180° ferroelectric domain wall lying in the (21-30) plane of wurtzite Al<sub>0.704</sub>Sc<sub>0.296</sub>N, an IDB* with a kink every 2½ cells, whose step moves those kinks, one random arrangement of 216 sites; PBEsol on r²SCAN+rVV10 geometries (remark: not checked against measurements); DW energy: 210 mJ/m²